Mg3Cu8Sn (space group R3m) was studied in DFT-r2SCAN, where its width of hyperbolic range equals 0.00 eV and its mean interband ε2 from 800 to 2500 nm equals 48.